theta-Al2O3 (space group C2/m), F migration by the vacancy mechanism, path: the lowest for long-range travel along one line, on O's site, paired with a vacancy of O, charge +1 / r2SCAN meta-GGA (remark: a rival form or path lies close; a doubtful electronic state; not checked against measurements) / energy barrier to migration with the cell volume changed hydrostatically by -1.5%: 3.531 eV / energy barrier to migration with the cell volume changed hydrostatically by +1.5%: 3.416 eV / migration energy at -2% biaxial strain in the (001) plane: 3.567 eV / migration energy at +2% biaxial strain in the (001) plane: 3.258 eV / migration energy at -1% strain under uniaxial stress along [100]: 3.438 eV / migration energy at +1% strain under uniaxial stress along [100]: 3.497 eV
carbon (space group Fd-3m, no. 227), oxygen diffusing interstitially, path: the lowest for long-range travel, charge 0 / r2SCAN meta-GGA (remark: this method missed its lab check) / energy barrier to migration with the cell volume changed hydrostatically by -1.5%: 3.040 eV / energy barrier to migration with the cell volume changed hydrostatically by +1.5%: 3.040 eV / Em at -2% biaxial (001) in-plane strain, most favourable orientation: 2.225 eV / Em at +2% biaxial (001) in-plane strain, most favourable orientation: 2.659 eV / Em under [110] uniaxial stress at -1% strain (most favourable orientation): 3.032 eV / Em under [110] uniaxial stress at +1% strain (most favourable orientation): 3.154 eV
diamond cubic Si (space group Fd-3m), Ga migration by the interstitial mechanism, path: the lowest for long-range travel, charge +1 / r2SCAN meta-GGA (remark: this method missed its lab check) / energy barrier to migration with the cell volume changed hydrostatically by -1.5%: 1.345 eV / energy barrier to migration with the cell volume changed hydrostatically by +1.5%: 1.295 eV / Em at -2% biaxial (001) in-plane strain, most favourable orientation: 1.346 eV / Em at +2% biaxial (001) in-plane strain, most favourable orientation: 1.258 eV / Em under [110] uniaxial stress at -1% strain (most favourable orientation): 1.277 eV / Em under [110] uniaxial stress at +1% strain (most favourable orientation): 1.253 eV
rutile stannic oxide, gallium diffusing interstitially, path: the lowest for long-range travel along one line, charge +3 / r2SCAN meta-GGA (remark: not checked against measurements) / energy barrier to migration with the cell volume changed hydrostatically by -1.5%: 0.165 eV / energy barrier to migration with the cell volume changed hydrostatically by +1.5%: 0.081 eV / migration energy at -2% biaxial strain in the (001) plane: 0.164 eV / migration energy at +2% biaxial strain in the (001) plane: 0.081 eV / Em under [100] uniaxial stress at -1% strain (most favourable orientation): 0.205 eV / Em under [100] uniaxial stress at +1% strain (most favourable orientation): 0.197 eV